{"compound": "ClCuO2Sr2", "space_group": "R-3m, rhombohedral", "system": "S_O, 1 in every 8 substituted", "method": "DFT-HSE06", "substitution energy [eV]": 2.09}